Calculated properties

| compound | space group | system | method | remark | result |
|---|---|---|---|---|---|
| La3Cu4Si4 | I-43m, no. 217 | - | DFT (r2SCAN) | doubtful: this method may have relaxed the cell to another structure than the given one | average DOS within approximately ±0.4 eV of the Fermi level 0.405 states/eV per atom |
| Ba2AuO2Br | R-3m | - | SCAN | - | ΔHf -2.31 eV per atom |
| Co7Sn | Fm-3m | +1.6% uniaxial strain along [110] | LAK | doubtful | average volume per atom 13.0 Å^3/atom |
| Ru4Co2NiAl7 | C2/m, no. 12 | - | hybrid DFT (HSE06) | doubtful: it includes the strain energy of another functional's geometry | ΔHf -0.78 eV per atom |